DFT results

According to rev-vdW-DF2, the band of the N-C stretch of CH3 bonded to N (mixed with the N-C stretch of CH2 bonded to C and N; one mode per cell) at the reacting site before the step O-H* + (O)2Hf(NEtMe)2* → (O)3Hf(NEtMe)* + HNEtMe (earlier: Hf(NEtMe)4 binds at O-H and loses NEtMe as HNEtMe, then the grafted group loses NEtMe as HNEtMe to another O-H) on amorphous SiO₂ surface carrying 4.1 × 10¹⁴ OH/cm² (slab model with a cell area of 1.5 nm²) (remark: not checked against measurements; one small patch, and a learned potential made the glass) has an IR intensity per cell from the dynamic dipole normal to the surface of 0.8 km/mol.
At the PBEsol level, the band of the antisymmetric deformation of CH3 bonded to C (mixed with the scissor of CH2 bonded to C and N; 15 modes per cell) at the reacting site after the step Si-H* + Hf(NEt2)4 → Si-Hf(NEt2)3* + HNEt2 on H-terminated Si(100)-(2×1) (one H per dimer atom) (slab model with a cell area of 1.2 nm²) (remark: not checked against measurements; the product may have lower forms) shows an IR intensity per cell from the dynamic dipole normal to the surface of 24 km/mol.
At the rev-vdW-DF2 level, the band of the rock of CH3 bonded to O (4 modes per cell) at the reacting site after the step N-H* + SiPh(OMe)3 → N-SiPh(OMe)2* + MeOH on β-Si₃N₄(0001) covered with NH₂ (6.0 nm⁻²) and NH (6.0 nm⁻²) (slab model with a cell area of 1.5 nm²) (remark: not checked against measurements; the product may have lower forms) shows an IR intensity per cell from the dynamic dipole normal to the surface of 7.2 km/mol.
According to rev-vdW-DF2, the band of the Zr-O stretch of O bonded to two Zn and Zr (one mode per cell) at the reacting site before the step O-ZrCl3* + H2O → O-ZrCl2(OH)* + HCl (earlier: ZrCl4 binds at O-H and loses Cl as HCl) on amorphous InGaZnO₄ surface carrying 6.9 × 10¹⁴ OH/cm² (slab model with a cell area of 1.2 nm²) (remark: not checked against measurements; one small patch, and a learned potential made the glass; other bonds also changed, which the equation doesn't show) has an IR intensity per cell from the dynamic dipole normal to the surface of 96 km/mol.